compound; space group; method; result
IrPtNiGa; P4/nmm; LDA; magnetic moment 0.2 μB per atom
C12H24MnN6O2S4; P2_1/c; HSE06+D3(BJ); largest single-site spin moment (m_max) 4.566 μB